Calculated properties

| crystal | system | method | remark | result |
|---|---|---|---|---|
| OH-covered monoclinic HfO₂(-111) (2.3 terminal OH nm⁻², 2.3 bridging OH nm⁻²) | band of the O-H stretch of hydrogen-bonded OH bonded to two Hf (the higher in wavenumber of 2 such; one mode per cell) at the reacting site before the step (O)2HfCl2* + H2O → (O)2HfCl(OH)* + HCl (earlier: HfCl4 binds at O-H and loses Cl as HCl, then the grafted group loses Cl as HCl to another O-H), 1.3 nm² surface cell | r2SCAN+rVV10 | such values missed their lab check in r2SCAN+rVV10 | harmonic normal-mode frequency 3471 cm⁻¹; harmonic frequency with H replaced by D 2528 cm⁻¹ |
| α-cristobalite SiO2(101) with 2.4 OSiMe3 and 2.4 OH per nm² | C atom (in C3H6O; bonded to O and 2 C, and to C of the surface) of reacted acetone (turned into C4H9O (with CH3 from the slab, on Si)), coverage 0.61 per nm² | r2SCAN ΔSCF on r2SCAN+rVV10 geometries | not checked against measurements; one of several forms of this termination; other products may be lower | core-level C 1s binding-energy shift (relative to C bonded to O and 2 C in gaseous acetone) -2.49 eV; initial-state part of the C 1s shift (relative to C bonded to O and 2 C in gaseous acetone) -0.99 eV; final-state (screening) part of the C 1s shift (relative to C bonded to O and 2 C in gaseous acetone) -1.50 eV |
| low-density amorphous InGaZnO₄ (mass density 5.53 g/cm³) containing an O_i defect | site hosting a peroxide anion at net defect charge 0, cation–O distances 2.09 Å (Zn) and 2.12 Å (In) for one atom, 2.14 Å (Zn) and 2.15 Å (In) for the other | hybrid DFT (HSE06) | a learned potential made the glass; not checked against measurements, and a related check on crystals missed; one site in one model | (0/-2) transition level above the valence band 1.11 eV |
| Si(100) slab with HCl uptake of 1.7 molecules per square nanometre, built from the bare p(2×2) surface with buckled dimers | 1.18 nm² supercell | r2SCAN+rVV10 | - | mean Bader charge of added H bonded to 1 Si -0.66 e; average H-Si distance for added H with 1 bonded Si neighbors 1.490 Å |
| dissociation of adsorbed HCO into adsorbed CO and H on Ru(10-15) | - | harmonic transition-state theory on optB88-vdW//rev-vdW-DF2 | the same calculation in rev-vdW-DF2 missed its lab check on barriers | log10 of the site-normalized backward rate constant in s⁻¹ at unit coverages, 300 °C 5.9 |
| amorphous Si3N4 with 4.3 NH2 and 4.3 NH per nm² | Si2Cl6 adsorbed, 1.16 nm² cell | r2SCAN+rVV10 | not checked against measurements; includes a surface proton's move; one patch of a glass that a learned potential made; the slab has a lower form | adsorption energy for molecular (undissociated) adsorption, negative if favorable -1.27 eV |